Simulation summary

compound	symmetry	observed	theory	result
La6Ge3S14	P3	-	r²SCAN shifted to the HSE06 gap	no(589 nm) 2.88; refractive index along the c axis at 589 nm 2.86
La6CrSn2S14	P1	-	r²SCAN shifted to the HSE06 gap	RI at 589 nm (vibration direction 28° from a) 2.58; n(589 nm) at 27° from the b axis 2.62; refractive index at 589 nm at 63° to the c axis 2.69
BeAcBrF4	C2/m	-	r²SCAN shifted to the HSE06 gap	index of refraction along b at a wavelength of 589 nm 1.58; refractive index at 589 nm at 14° to the c axis 1.63; RI at 589 nm (vibration direction 27° from a) 1.68
Yb2CoS2O14Te2	P-1	-	r²SCAN+U shifted to the HSE06 gap	refractive index at 589 nm at 25° to the c axis 1.70; n(589 nm) at 46° from the b axis 1.78; index of refraction at 589 nm approximately perpendicular to the bc-plane 1.79
CaMgNbO4F	C2/c	-	r²SCAN shifted to the HSE06 gap	RI at 589 nm (vibration direction 11° from a) 1.82; refractive index at 589 nm at 37° to the c axis 1.83; index of refraction along b at a wavelength of 589 nm 1.85
CdCuCsS2	Cmme	-	r²SCAN+rVV10 shifted to the HSE06 gap	refractive index na at 589 nm 2.27; index of refraction along b at a wavelength of 589 nm 2.21; refractive index along the c axis at 589 nm 2.27
RuAg3F7	Cm	-	r²SCAN shifted to the HSE06 gap	RI at 589 nm (vibration direction 29° from a) 1.97; index of refraction along b at a wavelength of 589 nm 1.97; refractive index at 589 nm at 60° to the c axis 2.10
Rb2SeO4	Pnma	refractive index 1.5582 (at 589 nm, greatest principal value, 298 K), refractive index 1.5515 (at 589 nm, least principal value, 298 K)	r²SCAN shifted to the HSE06 gap	refractive index na at 589 nm 1.62; index of refraction along b at a wavelength of 589 nm 1.61; refractive index along the c axis at 589 nm 1.61
CrCmOS2	C2/m	-	r²SCAN shifted to the HSE06 gap	RI at 589 nm (vibration direction 25° from a) 2.96; refractive index at 589 nm at 26° to the c axis 3.25; index of refraction along b at a wavelength of 589 nm 3.39
CrTiGeO6	P42nm	-	r²SCAN+U shifted to the HSE06 gap	no(589 nm) 3.02; refractive index along the c axis at 589 nm 3.15
Rb3NpF8	I4/mmm	-	r²SCAN shifted to the HSE06 gap	no(589 nm) 1.51; refractive index along the c axis at 589 nm 1.50
LaRbTeCl2	Cmcm	-	r²SCAN+rVV10 shifted to the HSE06 gap	refractive index na at 589 nm 2.36; index of refraction along b at a wavelength of 589 nm 1.95; refractive index along the c axis at 589 nm 2.34